Calculated properties

crystal & space group & theory & m$_e$* [m₀] \\
\hline
RbKSc2As2O & I4mm & HSE12s & 0.41 \\